Simulation summary

Calculations on acetic acid adsorbed on bare rutile SnO2(110) (coverage 0.78 per nm², reacted: split into C2H3O2 (on Sn) and H (on O), 1 O-H bond opened) with rev-vdW-DF2//r2SCAN+rVV10 (remark: depends on the slab's thickness; other products may be lower) yield a reactive adsorption energy from the gas (negative if exothermic) of -2.65 eV.

Calculations on adsorbed MoF6 on a bare monoclinic HfO2 (-111) surface (coverage 0.76 per nm², reacted: split into MoF5 (on Hf and O) and F (on Hf), 1 Mo-F bond opened) with ωB97M-V//r2SCAN+rVV10 (remark: not checked against measurements; other products may be lower) yield a reactive adsorption energy from the gas (negative if exothermic) of -3.44 eV.

Calculations on (benzene)(1,3-cyclohexadiene)ruthenium adsorbed on bare RuO2(110) (coverage 0.85 per nm², reacted: 1 of its C on 1 O, rearranged, and in the adsorbate 1 C-H bond opened and 1 Ru-H bond formed) with vdW-DF2 (remark: the same calculation in r2SCAN+rVV10 missed its lab check; other products may be lower) yield a reactive adsorption energy from the gas (negative if exothermic) of -1.69 eV.

With ωB97M-V//r2SCAN+rVV10, we obtain for Hf(NEt2)4 adsorbed on dried amorphous SiO2, with strained, exposed Si and 1.4 free OH per nm² (coverage 0.34 per nm², reacted: HfC16H41N4 (with H from the surface, on O)) (remark: the same calculation in r2SCAN+rVV10 missed its lab check; one small patch, and a learned potential made the glass; the surface is metastable, as it has a lower form; other products may be lower) a reactive adsorption energy from the gas (negative if exothermic) of -2.67 eV.

Calculations on Cl2/Si(100)-p(2×2), clean surface with buckled dimers (coverage 0.85 per nm², reacted: split into 2 × Cl (on Si), 1 Cl-Cl bond opened) with rev-vdW-DF2//r2SCAN+rVV10 (remark: the same calculation in r2SCAN+rVV10 missed its lab check) yield a reactive adsorption energy from the gas (negative if exothermic) of -5.21 eV.

Calculations on MoCl5 on the bare Y2O3(111) surface, bixbyite structure (coverage 0.52 per nm², reacted: split into MoCl4 (on O and Y) and Cl (on Y), 1 Mo-Cl bond opened) with ωB97M-V//r2SCAN+rVV10 (remark: not checked against measurements; other products may be lower) yield a reactive adsorption energy from the gas (negative if exothermic) of -4.84 eV.

Calculations on adsorbed SiH4 on a bare monoclinic ZrO2 (-111) surface (coverage 0.75 per nm², reacted: split into SiH3 (on O) and H (on Zr), 1 Si-H bond opened) with ωB97M-V//r2SCAN+rVV10 (remark: not checked against measurements; other products may be lower) yield a reactive adsorption energy from the gas (negative if exothermic) of -0.95 eV.

With r2SCAN+rVV10, we obtain for thiophene adsorbed on bare Ru(0001) (coverage 0.99 per nm², reacted: its S on 2 Ru, 1 of its C on 3 Ru, 3 of its C on 1 Ru, 1 of its H on 1 Ru, rearranged, and in the adsorbate 1 S-C bond opened) (remark: this method missed its lab check; other products may be lower) a reactive adsorption energy from the gas (negative if exothermic) of -4.19 eV.

Calculations on AlMe3 adsorbed on fluorinated bixbyite In2O3(111), with 3.4 bridging F per nm² (coverage 0.56 per nm², reacted: split into AlC2H6 (on F) and CH3 (on O), 1 Al-C bond opened) with r2SCAN+rVV10 (remark: not checked against measurements; electrons probably enter the slab's conduction band, so it's sensitive to the cell and method; counts from the monomer, though the vapour can be largely dimers; other products may be lower) yield a reactive adsorption energy from the gas (negative if exothermic) of -2.34 eV.

With RPBE-D3//r2SCAN+rVV10, we obtain for GeH4 adsorbed on the clean AlN(10-10) surface (coverage 1.08 per nm², reacted: split into GeH3 (on N) and H (on Al), 1 Ge-H bond opened) (remark: not checked against measurements; other products may be lower) a reactive adsorption energy from the gas (negative if exothermic) of -1.83 eV.

Calculations on O3 on clean Ti(0001) (coverage 0.84 per nm², reacted: split into 3 × O (on Ti), 2 O-O bonds opened) with vdW-DF2 (remark: the same calculation in r2SCAN+rVV10 missed its lab check) yield a reactive adsorption energy from the gas (negative if exothermic) of -19.37 eV.

Calculations on HBr adsorbed on TiN(111), with a full layer of NH in the places of the next N (coverage 1.08 per nm², reacted: split into Br (unbound) and H (on N), 1 Br-H bond opened) with rev-vdW-DF2 (remark: not checked against measurements; an idealized termination; other products may be lower) yield a reactive adsorption energy from the gas (negative if exothermic) of -0.89 eV.

With rev-vdW-DF2, we obtain for BBr3 on clean Cu(111) (coverage 1.14 per nm², reacted: split into BBr2 (on Cu) and Br (on Cu), 1 B-Br bond opened) (remark: the same calculation in r2SCAN+rVV10 missed its lab check; other products may be lower) a reactive adsorption energy from the gas (negative if exothermic) of -1.40 eV.

With r2SCAN+rVV10, we obtain for adsorbed O3 on the clean p(2×2)-reconstructed Si0.5Ge0.5(100) surface with buckled dimers (coverage 0.82 per nm², reacted: split into 3 × O (on Si), 2 O-O bonds opened) (remark: this method missed its lab check; one random arrangement of the alloy; other products may be lower) a reactive adsorption energy from the gas (negative if exothermic) of -13.19 eV.

With rev-vdW-DF2, we obtain for hexafluorobutadiene adsorbed on bare W(110) (coverage 0.88 per nm², reacted: split into 3 × F (on W) and C4F3 (on W), 3 C-F bonds opened) (remark: the same calculation in r2SCAN+rVV10 missed its lab check; other products may be lower) a reactive adsorption energy from the gas (negative if exothermic) of -8.52 eV.

With HSE06-D3//r2SCAN+rVV10, we obtain for trimethyl(pyrrolidino)silane adsorbed on hydroxylated anatase TiO2(001), with 4.7 terminal OH per nm² (coverage 0.78 per nm², reacted: SiC7H18N (with H from the surface, unbound)) (remark: not checked against measurements; the real surface's reconstruction is left out; other products may be lower) a reactive adsorption energy from the gas (negative if exothermic) of -1.53 eV.

With r2SCAN+rVV10, we obtain for BCl3/NiSi(010), clean surface, Pnma setting (b shortest) (coverage 0.89 per nm², reacted: split into BCl2 (on Ni and Si) and Cl (on Si), 1 B-Cl bond opened) (remark: not checked against measurements; the thin slab distorts; the surface is metastable, as it has a lower form; other products may be lower) a reactive adsorption energy from the gas (negative if exothermic) of -1.98 eV.

Calculations on AlMe3 adsorbed on bare Ge(100), with buckled dimers (p(2×2)) (coverage 0.78 per nm², reacted: split into AlC2H6 (on Ge) and CH3 (on Ge), 1 Al-C bond opened) with rev-vdW-DF2//r2SCAN+rVV10 (remark: the same calculation in r2SCAN+rVV10 missed its lab check; counts from the monomer, though the vapour can be largely dimers; other products may be lower) yield a reactive adsorption energy from the gas (negative if exothermic) of -1.55 eV.

Calculations on atomic F adsorbed on GaN(0001), with three Cl for every four top Ga atoms (coverage 0.95 per nm², reacted: on 1 Ga, Cl came loose from the slab, and in the surface 5 Ga-Cl bonds opened and 3 Ga-Cl bonds formed) with ωB97M-V//r2SCAN+rVV10 (remark: not checked against measurements; the slab has an unscreened polarization field; other products may be lower) yield a reactive adsorption energy from the gas (negative if exothermic) of -1.97 eV.

With ωB97M-V//r2SCAN+rVV10, we obtain for a substrate-free MoS2 monolayer with sulfur vacancies on 1/16 of its top-face S sites and adsorbed MoO2Cl2 (coverage 0.72 per nm², reacted: split into MoOCl2 (on S) and O (on Mo), 1 Mo-O bond opened) (remark: not checked against measurements; other products may be lower) a reactive adsorption energy from the gas (negative if exothermic) of -1.87 eV.

With r2SCAN+rVV10, we obtain for WF6 precursor or reactant on an unpassivated β-Ga2O3(010) surface (coverage 0.73 per nm², reacted: split into WF5 (on Ga and O) and F (on Ga), 1 W-F bond opened) (remark: not checked against measurements; the surface is metastable, as it has a lower form; other products may be lower) a reactive adsorption energy from the gas (negative if exothermic) of -3.55 eV.

Calculations on HF adsorbed on the clean TaC(100) surface (coverage 0.78 per nm², reacted: split into F (on Ta) and H (on Ta), 1 F-H bond opened) with vdW-DF2 (remark: the same calculation in r2SCAN+rVV10 missed its lab check; other products may be lower) yield a reactive adsorption energy from the gas (negative if exothermic) of -2.00 eV.

Calculations on a trimethylindium molecule adsorbed on the bare (110) surface of NiAl (coverage 1.08 per nm², reacted: split into InC2H6 (on Al and Ni) and CH3 (on Al and Ni), 1 In-C bond opened) with vdW-DF2 (remark: the same calculation in r2SCAN+rVV10 missed its lab check) yield a reactive adsorption energy from the gas (negative if exothermic) of -1.05 eV.

Calculations on F2 adsorbed on hydroxylated hexagonal La2O3(0001) with 10.0 OH per nm² (coverage 0.83 per nm², reacted: split into 2 × F (on La), 1 F-F bond opened) with r2SCAN+rVV10 (remark: not checked against measurements; one of several forms of this termination; the surface is metastable, as it has a lower form) yield a reactive adsorption energy from the gas (negative if exothermic) of -5.97 eV.

With r2SCAN+rVV10, we obtain for SiH3(NMe2) adsorbed on bare β-Mo2N(001) (coverage 0.69 per nm², reacted: split into SiC2H7N (on Mo) and 2 × H (on Mo), 2 Si-H bonds opened) (remark: this method missed its lab check; the surface is metastable, as it has a lower form; other products may be lower) a reactive adsorption energy from the gas (negative if exothermic) of -3.63 eV.

With rev-vdW-DF2, we obtain for AlHMe2 adsorbed on bare CoSi2(111), ending in a Si-Co-Si trilayer (coverage 0.91 per nm², reacted: split into AlCH3 (on Co and Si), H (on Co and Si) and CH3 (on Si), 1 Al-H and 1 Al-C bonds opened) (remark: not checked against measurements; counts from the monomer, though the vapour can be largely dimers; other products may be lower) a reactive adsorption energy from the gas (negative if exothermic) of -3.03 eV.

Calculations on Ga(NMe2)3 adsorbed on hydroxylated wurtzite ZnO(10-10), with 3.0 terminal OH, 3.0 bridging OH and 3.0 H2O per nm² (coverage 0.75 per nm², reacted: GaC6H19N3 (with H from the surface, on O)) with r2SCAN+rVV10 (remark: not checked against measurements; counts from the monomer, though the vapour can be largely dimers; other products may be lower) yield a reactive adsorption energy from the gas (negative if exothermic) of -2.41 eV.

Calculations on HCl adsorbed on amorphous Si3N4 with 4.3 NH2 and 4.3 NH per nm² (coverage 0.86 per nm², reacted: split into Cl (unbound) and H (on N), 1 Cl-H bond opened) with rev-vdW-DF2//r2SCAN+rVV10 (remark: not checked against measurements; one small patch, and a learned potential made the glass; the surface is metastable, as it has a lower form; other products may be lower) yield a reactive adsorption energy from the gas (negative if exothermic) of -1.33 eV.

With vdW-DF2, we obtain for BCl3 on clean Ta(110) (coverage 0.81 per nm², reacted: split into BCl (on Ta) and 2 × Cl (on Ta), 2 B-Cl bonds opened) (remark: the same calculation in r2SCAN+rVV10 missed its lab check; other products may be lower) a reactive adsorption energy from the gas (negative if exothermic) of -4.00 eV.

With rev-vdW-DF2//r2SCAN+rVV10, we obtain for SiCl2 adsorbate on a bare α-Al2O3(0001) slab (coverage 0.73 per nm², reacted: split into Si (on O) and 2 × Cl (on Al), 2 Si-Cl bonds opened) (remark: not checked against measurements) a reactive adsorption energy from the gas (negative if exothermic) of -3.88 eV.

Calculations on AlMe3 adsorbed on bare Mo(110) (coverage 0.89 per nm², reacted: split into AlC2H6 (on Mo) and CH3 (on Mo), 1 Al-C bond opened) with rev-vdW-DF2 (remark: the same calculation in r2SCAN+rVV10 missed its lab check; counts from the monomer, though the vapour can be largely dimers; other products may be lower) yield a reactive adsorption energy from the gas (negative if exothermic) of -2.35 eV.